Computed values

Compound	Space group	Method	Remark	net magnetization [μB/atom]	experiment
Rh₂CoSi	Fm-3m	r2SCAN meta-GGA	-	0.72	-
AgHfIrS₄	Imma	r²SCAN+rVV10	-	0.00	-
silver tungsten sulfide (Ag₂WS₄)	I-42m	HSE06+D3	-	0.00	-
Ag3Al2O4	R-3m	r2SCAN meta-GGA	-	0.00	-
LuAg6ScSb4S12	R3	r²SCAN+rVV10	-	0.00	-
NaLiAl3SbTe4	Amm2	r²SCAN+rVV10	-	0.00	-
Ta₂WC₂	Pnma	r2SCAN meta-GGA	-	0.00	-
diniobium carbide (Nb₂C)	Fd-3m	r2SCAN meta-GGA	-	0.00	-
Ti₃WN₅	P3m1	r2SCAN meta-GGA	-	0.00	-
Bi₂₃MoSe₃₀S₆	Cm	r²SCAN+rVV10	the magnetic order is undecided	0.05	-
Sm₄(HO₂)(SeO₃)₄(OH)₃·4H₂O	P1	r²SCAN+rVV10	4f moments left out	0.00	-
CsCl-type VFe	-	r2SCAN meta-GGA	-	0.41	saturation moment per atom 0.49 μB (CuZn type, 0 K, ordered state)
PtSnSbS₄Cl₃	P-1	r²SCAN+rVV10	-	0.00	-
K3Zr8O8N4	P-3m1	r2SCAN meta-GGA	-	0.00	-
CsCo₄Ge₃	P4/mmm	r²SCAN+rVV10	-	0.00	-
La7Tl	Fm-3m	r2SCAN meta-GGA	-	0.00	-
ThTaMoO₆	P2₁/c	r²SCAN+U+rVV10	-	0.00	-
Ca5Pd24Ag2Tl	Cmmm	r2SCAN meta-GGA	-	0.00	-
SrCdB8O14	Pm	r2SCAN meta-GGA	-	0.00	-
ZnMn3TeO10	P42nm	r²SCAN+U	-	0.00	-
Ta₆Ni₁₆Ge₃As₄	I4/mmm	r2SCAN meta-GGA	-	0.00	-
YZrNbO₆	Pban	r2SCAN meta-GGA	-	0.00	-
LiFeO2	Pna21	r²SCAN+U	-	0.00	-
Mg₁₆Ge₁₀Si₆AsN₃₁	P1	r2SCAN meta-GGA	-	0.00	-
Ta7BS2	I4/mmm	r²SCAN+rVV10	-	0.00	-
KBaMn₃As₃	P4/nmm	r²SCAN+rVV10	-	0.00	-
LiMg₆GaTe₈	F-43m	r²SCAN+rVV10	-	0.00	-
LiAlC	F-43m	r²SCAN+rVV10	-	0.00	-
Si₃O₄	C2	r2SCAN meta-GGA	-	0.00	-
SrSc₈Hf₉N₁₈	P-31m	r2SCAN meta-GGA	-	0.00	-
CsSi₂₁As₃	P-31m	r2SCAN meta-GGA	-	0.00	-
Ti2TaPbC2	P63/mmc	r2SCAN meta-GGA	-	0.00	-